Computed values

monoclinic (P21/c) ZrO2 with Si on 6.25% of the cation sites (clamped to the polar phase's (001) plane at +3% biaxial strain, in its own lowest orientation, one quasi-random Zr30Si2O64 cell) was studied in r2SCAN+rVV10, where its mean Born effective charge of Si equals 3.86 e, its mean Born effective charge of Zr equals 5.25 e and its mean Born effective charge of O equals -2.58 e.